First-principles data

Calculations on α-BeCl2 (Ibam) (+1.5% uniaxial strain along [001]) with rev-vdW-DF2 yield an electron band mass of 0.51 mₑ.